DFT results

BaSr2Al2Sn2 (Immm) | r2SCAN | resistivity times mean free path along worst axis: 346 ×10⁻¹⁶ Ω m²
monoclinic Cs2BaPb2S4 (cesium barium lead sulfide) (C2/m) | r2SCAN+rVV10 | volume: 34.3 Å³ per atom